{"formula": "Co1 Mn2 Sn3", "sg": "Cmmm, orthorhombic", "xc": "TASK", "electronic DOS in a window of about ±0.2 eV centered on the Fermi energy [states/eV per atom]": 0.491, "near-E_F spin polarization [%]": -10.45, "highest spin magnetic moment among all atomic sites [μB]": 3.482}
{"formula": "Ti4IrRh3As4", "sg": "P-43m", "xc": "r2SCAN meta-GGA", "elastic modulus C44 [GPa]": 78.71, "isotropic Poisson ratio (VRH)": 0.338, "longitudinal sound speed in the polycrystalline material [km s⁻¹]": 5.639, "S-wave velocity of the polycrystalline material [km s⁻¹]": 2.788, "elastic-constant Debye temperature T_D [K]": 363.4}